[binary-encounter-Bethe (BEB) theory on Hartree-Fock orbitals with an ωB97M-V threshold] gaseous In(NHMe), name: (methylamido)indium (remark: this method missed its lab check): peak total electron-impact ionisation cross-section = 10.3 Å²
[DFT-HSE06] α-Al2O3 in No. 167, (N_O–Zn_Al) defect complex, charge 0, spin 1, about C1 symmetry, nucleus: O with 4 Al at 1.86 to 1.99 Å, 2.61 Å from the atom with the most spin: ¹⁷O A-tensor eigenvalue of smallest magnitude = -1.38 MHz, ¹⁷O A-tensor eigenvalue of intermediate magnitude = -1.45 MHz, principal component of A(¹⁷O) with the largest absolute value = -14.6 MHz, core contribution to the ¹⁷O Fermi contact term = 3.33 MHz
[PBEsol ΔSCF on r2SCAN geometries] α-SnO in No. 129, (Y_Sn–Y_Sn) defect complex, charge +2, atom: Y with 5 O at 2.19 to 2.29 Å, part of the defect (remark: such values missed their lab check, which had only other elements; less sure, as charge may have moved towards the hole): ΔEB(Y 3d) relative to Y_Sn (q = +1) = 0.01 eV
[DFT-r2SCAN] amorphous In-Ga oxide (In:Ga = 1:5), In atom (bonded to 6 O; 2.69 Å from the defect) at interstitial H (charge -1; as a hydroxyl; nearest metals Ga at 2.4 Å, Ga at 2.7 Å, In at 2.7 Å, Ga at 2.8 Å and In at 3.2 Å) (remark: not checked against measurements; a learned potential made the glass; it may ionize in a larger cell; metals trap two of the electrons, and in HSE06 such forms are almost never as stable as charge +1; without the cell's charged background, about 0.2 eV higher per unit of positive charge; with the core hole its sign may differ): initial-state In 1s core-level shift (CLS) from the mean In binding energy in the defect-free film = -0.18 eV, In 1s binding energy shift in the initial-state approximation, relative to the same atom without the defect = 0.11 eV
[r2SCAN+rVV10//rev-vdW-DF2] reaction Ir(C2H4)(Cp)* → Ir(Cp)* + C2H4* on Ir(100) (remark: this method puts whole depositions too far uphill; an adsorbate's ring lies on the surface, and has nearly left its metal): ΔE_rxn (species adsorbed separately) = -0.32 eV
[PBEsol on r2SCAN+rVV10 geometries] (001)-oriented polar orthorhombic Hf0.5Zr0.5O2 film (space group Pca2_1) between two short-circuited RuAl(110) electrodes, 8 cation planes thick, ordered alloy, CsCl-type RuAl strained to fit the film, abrupt single-domain model, polarization counted from cubic fluorite, with 1/2 O removed and 1/2 F added for each outermost cation at its top interface, polarized toward the top interface (remark: not checked against measurements): Ez in the film (+z along the out-of-plane polarization) = 3.0 MV/cm
[DFT-HSE06] zincblende GaAs, Mn_Ga, charge -1, spin 5/2, about Td symmetry, nucleus: Ga with 4 As at 2.42 to 2.47 Å, 4.02 Å from the atom with the most spin, mean of 12 alike: N↑ − N↓ in the atom's Voronoi cell = 0.011 electrons, net s-electron spin within the atom's projector augmented-wave sphere = 0.004 electrons, integrated p spin density inside the atomic PAW sphere = 0.005 electrons, d-projected spin magnetization within the atom's PAW sphere = 0.001 electrons
[r2SCAN+rVV10] F-covered AlN(0001) (3 F per 4 topmost Al), Cl atom (bonded to Al, and to Al of the surface) of intact adsorbed AlMe2Cl, at a coverage of 1.00/nm² (remark: the slab has an unscreened polarization field; at best metastable, as a reacted form is lower; a bond of the surface opens): Cl-Al bond distance = 2.26 angstrom, d(Cl–Al_surf) = 2.27 angstrom, vertical position with respect to the top non-H surface atom prior to adsorption = 0.5 angstrom
[PBEsol on HSE06 geometries] polar orthorhombic HfO2 in No. 29, (Sr_Hf–Y_Hf) defect complex, charge 0, spin 1/2, about C1 symmetry, nucleus: Sr with 8 O at 2.33 to 2.86 Å, part of the defect, 2.47 Å from the atom with the most spin (remark: a lower, rearranged state exists; the electron may be partly the host's own; the isotropic part lacks core polarization): isotropic ⁸⁷Sr hyperfine coupling constant = 0.68 MHz, ⁸⁷Sr anisotropic hyperfine coupling b (A∥ = a + 2b) = -0.57 MHz
[DFT-HSE06] wurtzite ZnO with Sc on 8.33% of the cation sites and compensating vacancies on 4.17% of the cation sites, stress-free, one quasi-random Zn42Sc4O48 cell, single domain (remark: the same calculation in r2SCAN+rVV10 missed its lab check; functionals disagree widely): d33 = 44.0 pm/V, d33,f of a substrate-clamped film along the c axis = 22.29 pm/V
[r2SCAN ΔSCF] amorphous phase of In-Ga-Zn-O with 2:1:2 cation stoichiometry, In atom (neighbours O at 2.03, 2.07, 2.08 and 2.11 Å; nearest metal Ga at 3.32 Å; 2.54 Å from the defect) at interstitial H (charge +1; as a hydroxyl; nearest metals In at 2.5 Å, In at 2.5 Å, In at 2.7 Å, Zn at 3.0 Å and In at 3.3 Å) (remark: not checked against measurements; a learned potential made the glass; without the cell's charged background, about 0.2 eV higher per unit of positive charge): XPS chemical shift ΔEb of the In 3d level relative to its mean in the defect-free film = 0.63 eV
[optB86b-vdW] a parallel bilayer of MoSi2N4 in AbBcBbA BcCaCcB stacking, at -4% biaxial strain, sites lettered from the bottom, anions in capitals (remark: not checked against measurements): perpendicular distance between facing atomic planes of neighbouring layers = 2.986 angstrom, electrostatic potential of the top vacuum region relative to the bottom one = 85.1 mV, ω_shear (rigid layers) = 15.5 cm^-1, rigid-layer breathing mode frequency = 32.5 cm^-1, site-averaged interlayer electrostatic potential difference φ_upper − φ_lower = 82.8 mV
[r2SCAN+rVV10] Mo(CO)6 on the bare GaN(10-10) surface, intact molecule, surface coverage 1.01 nm^-2: length of the shortest adsorbate-to-surface Mo-Ga bond = 2.96 angstrom, length of the shortest adsorbate-to-surface O-Ga bond = 2.05 angstrom, length of the shortest adsorbate-to-surface C-N bond = 1.38 angstrom, largest Mo-C bond length change upon adsorption = 0.212 angstrom, largest C-O bond length change upon adsorption = 0.128 angstrom
[HSE06 on r2SCAN geometries] amorphous phase of In-Ga-Zn-O with 2:3:1 cation stoichiometry, O atom (neighbours Ga at 1.89 Å (which has 4 O), Ga at 1.97 Å (4 O), In at 2.20 Å (5 O); 1.97 Å from the defect) at an O vacancy (charge +2; the missing O was bonded to 1 In and 2 Ga; nearest metals Ga at 2.0 Å, In at 2.0 Å, Ga at 3.0 Å, Ga at 3.1 Å and Ga at 3.5 Å) (remark: such values missed their lab check; a learned potential made the glass; the sign means little, as η is near 1): C_Q(¹⁷O) = 6.23 MHz, η (EFG) = 0.84
[DFT-HSE06] zircon (ZrSiO4), Cu_i, at the energy minimum of the migration path (remark: the supercell may bias an open shell's anisotropy; not checked against measurements): minimum eigenvalue of the elastic dipole tensor P(q = +2), electron chemical potential at the VBM (positive for a defect that expands the host) = 7.1 eV, elastic dipole P_mid (intermediate eigenvalue, positive for outward expansion of the crystal), charge +2, EF = VBM = 10.9 eV, highest elastic dipole principal value for the defect with charge +2, Fermi level at the top of the valence band (expansion positive) = 15.1 eV
[DFT-HSE06] bixbyite In2O3 in No. 206, (Mg_In–F_i) defect complex, charge -1, spin 1/2, on the In site with 6 O at a mean 2.18 Å, about C1 symmetry, nucleus: F with 2 In at 2.13 to 2.16 Å and 1 O at 2.33 Å, part of the defect, 2.33 Å from the atom with the most spin (remark: a lower, rearranged state exists; in a test radical the isotropic part was over 25% off the all-electron value): principal fluorine-19 hyperfine coupling closest to zero = 7.31 MHz, ¹⁹F principal hyperfine coupling constant (intermediate in magnitude) = 7.83 MHz, largest-magnitude principal value of the ¹⁹F hyperfine tensor = 314 MHz, core-electron contribution A1c to the ¹⁹F Fermi contact term = -69.1 MHz
[rev-vdW-DF2] one zirconium atom incorporated on the iridium sublattice of IrSi at 3.5 Å below the silicon-terminated (011) face, indices refer to a cell with b < a < c (remark: this method missed its lab check on pure metals; a whole plane shifted sideways, so it may depend on the slab's size): E_sub (Zr replacing Ir, solid Zr and Ir as references) = 0.06 eV
[DFT-r2SCAN] interstitial hydrogen in amorphous indium silicon zinc oxide (In:Si:Zn = 3:1:2), q = +1, O–H group with O–In = 2.10, 2.36, 2.40 Å and H···O = 1.79 Å to the next O (remark: a learned potential made the glass; this method's wavenumbers just missed their lab check): harmonic ν(O-H) = 3484 cm^-1, O–H bond distance = 0.978 angstrom, Bader atomic charge of H = 0.63 e
[RPBE//rev-vdW-DF2] I loss from SiI3OCH3* to give SiI2OCH3* and I* on the Si-terminated (10-12) facet of NbSi2 already carrying 11.7 O adatoms per nm², in-plane cell area 1.53 nm² (remark: the layer has a lower arrangement that the search missed; the surface itself rearranges; the layer rearranges into a higher form than its reference, and a lower one may exist; may include a further rebuilding of the surface; it binds differently on the clean surface): TS energy shift, covered minus clean surface, gas-referenced = 0.68 eV
[harmonic transition-state theory on r2SCAN+rVV10//rev-vdW-DF2] splitting of surface-bound CH3CH2OH into surface-bound CH3CHOH and H on the rhodium (111) surface already carrying 1.9 ethylcyclopentadienyl ligands per square nanometer, in-plane cell area 1.57 nm² (remark: the same calculation in rev-vdW-DF2 missed its lab check on clean surfaces' barriers; any barrier to entering the layer is left out; the slab's lower magnetic state isn't used): log₁₀ of the reaction probability per gas-surface collision at 300 °C, without blocking by the layer = -2.7
[r2SCAN+rVV10] shorted metal-ferroelectric-metal structure of Pca2_1 Hf0.5Zr0.5O2(001) with Ti-terminated TiN(111) as top and bottom electrodes, cation-ordered alloy, 8 cation planes thick, rocksalt TiN coherently strained to the film, sharp interfaces, no domain walls, P with respect to cubic fluorite, nitrogen excess of 1/2 per outermost cation at the upper interface, P toward that interface (remark: not checked against measurements; a band edge is near the Fermi level in r2SCAN+rVV10, so carriers may spill into the film; electrons in the film probably pin an interface's barrier; the reference film became distorted at an interface): shift in the top-electrode electron injection barrier, referenced to the stoichiometric interface = -0.14 eV
[HISS] near-interface Si dangling bond (three O neighbours) with an extra F, SiO2 on Si(110) model 2, 3.5 angstroms inside the SiO2 (amorphous) from interface 1 (remark: one site in one model; the site was built around H, so may be tight; a lower structure may be missing; not checked against measurements): energy required to remove the F atom to a free neutral atom at fixed defect charge 0 = 6.77 eV, binding energy Eb with respect to a free F atom (EF at the Si VBM, Eb > 0 if bound) = 5.87 eV, dissociation energy to release a free F atom with the Fermi level at midgap of Si (positive if bound) = 6.58 eV, energy required to remove F as a free atom with EF at the bottom of the Si conduction band = 6.77 eV
[DD-r2SCAN] anatase TiO2 in I41/amd, N on O's site, net spin 0 μB at charge +7 and 1 μB at charge +6 (remark: it has rearranged away from the named sites; the same atoms are lower as another defect; one charge is never the lowest (negative U); an unsure charge correction; the host also self-traps holes; such values missed their lab check): vertical excitation energy from the VBM to the defect level, initial charge state +7 = 3.68 eV
[DFT-PBEsol] clean (0001) surface of ruthenium, band of the C-H stretch of CH3 bonded to N (the 5th highest in wavenumber of 7 such; 2 modes per cell) at the reacting site after the step Ta(NMe2)5 → Ta(NMe2)4* + NMe2*, in-plane cell area of 1.0 nm² (remark: such values missed their lab check in r2SCAN+rVV10; another conformer than in r2SCAN+rVV10; the product may have lower forms): intensity-weighted band centre (harmonic) = 2796 cm^-1